Calculated properties

crystal  space group  system  method  remark  heat of formation [eV/atom]
CrTa4VB6  P2/m  -  MACE-MPA-0 (machine-learned potential)  -  -0.50
HgInAu<sub>4</sub>Ag<sub>2</sub>Mg<sub>4</sub>  P2/m  -  GGA-PBEsol  -  -0.39
AgSeO3  C2/m  -  SevenNet-l3i5 (machine-learned potential)  doubtful: it includes the strain energy of another functional's geometry  -0.48
Pb<sub>4</sub>SbBr<sub>5</sub>  C2/m  -  HSE06  -  -0.79
AuKRbBr<sub>4</sub>  Pmmm  -  MS-PBEl  doubtful: it includes the strain energy of another functional's geometry  -1.11
MgB<sub>12</sub>  -  nanosheet  r²SCAN  -  0.95
ZrSn<sub>4</sub>S<sub>10</sub>  P-3m1  -  rev-vdW-DF2  -  -0.75
HgCuAgGeTe<sub>4</sub>  I-4  -  GGA-PBEsol  -  -0.07